r2SCAN with HSE06 band edges gives H in an interstitial position in LaAsO<sub>4</sub> (space group I4<sub>1</sub>/a) a zero phonon line (hole capture at charge -1) of 3.86 eV, a relaxation energy (hole capture at charge -1) of 1.43 eV, a mean phonon energy (hole capture at charge -1) of 60 meV, a lower bound on the Huang Rhys factor (hole capture at charge -1) of 24.1, a classical barrier to nonradiative capture (hole capture at charge -1) of 1.03 eV and an emission peak if radiative (hole capture at charge -1) of 2.43 eV.
r2SCAN with HSE06 band edges gives Ni in an interstitial position in ferroelectric orthorhombic HfO<sub>2</sub> (remark: further charges may be stable) a zero phonon line (electron capture at charge +2) of 3.48 eV, a relaxation energy (electron capture at charge +2) of 1.68 eV, an emission peak if radiative (electron capture at charge +2) of 1.79 eV and an emission width at 300 K (electron capture at charge +2) of 0.78 eV.